Computed values

crystal  symmetry  functional  result
Co₂AlRh₃S₈  R-3m, No. 166  r²SCAN+rVV10  mass per unit volume 4.99 g/cm3; energy above the lowest-energy combination of other phases -11 meV/atom; atomisation energy per atom 4.72 eV/atom
TiRe4N3  P63/mmc  r²SCAN  mass per unit volume 15.84 g/cm3; energy above the lowest-energy combination of other phases 73 meV/atom; atomisation energy per atom 6.65 eV/atom; total density of states (TDOS) at EF 0.25 per eV per atom